First-principles data

Crystal & Symmetry & System & observed & Functional & Remark & Result \\
\hline
ordered Rb$_{0.5}$K$_{1.5}$N$_2$F & #8 & at 5 GPa & - & rMS-RPBEl & - & DOS near E$_F$ (about ±0.2 eV) 0.411 states/eV per atom \\
AuCuIn2O4 & P-6m2 & at 4 GPa & - & LDA & doubtful: the gap is so narrow that the bands may be crossed or inverted & computed band gap E$_g$ 0.08 eV \\
LiAgSe & #194 & - & - & r²SCAN+D3(BJ) & doubtful: it includes the strain energy of another functional's geometry & formation enthalpy -0.63 eV/atom \\
cadmium thiogallate (CdGa$_2$S$_4$) & #82 & on the lattice of ZnGa2S4 & unstrained CdGa2S4 (thiogallate, I-4): smallest direct gap = 3.25 eV (300 K, forbidden transition, optical) & GLLB-SC & - & computed E$_g$^dir 3.914 eV \\
PrAlO3 & R-3c & - & - & HSE12s & - & magnetization M 0.40 μB/atom \\
CaBi$_2$O$_6$ & #162 & - & - & PET-OMAD-S (machine-learned potential) & without LO-TO splitting & top zone-centre optical mode 553 cm⁻¹ \\
ordered Si$_{0.75}$Sn$_{0.25}$ & #12 & - & - & PET-MAD-S 1.6 (machine-learned potential) & - & V/N 23.5 Å³ per atom \\
Ba$_2$Au$_3$ & #166 & - & - & HSE06 & without LO-TO splitting & top zone-centre optical mode 106 cm⁻¹ \\